First-principles data

PBE predicts that AlB2-type VB₂ (-1% (0001) biaxial strain) has an a-axis length of 2.967 Å, a unit cell dimension c of 3.044 Å, a theoretical density of 5.193 g/cm³, an average nearest-neighbour interatomic distance of 1.906 Å, a shortest B nearest-neighbour distance of 1.713 Å and a longest B–neighbour distance in the first coordination sphere of 1.713 Å. Experimentally, unstrained VB2 (P6/mmm) has a = 2.998 Å and a density of 5070 kg/m³.
PBE+U gives RbKCrO₃ (Cmce) an a-axis length of 5.852 Å, a b-axis lattice constant of 11.86 Å and a unit cell dimension c of 13.09 Å.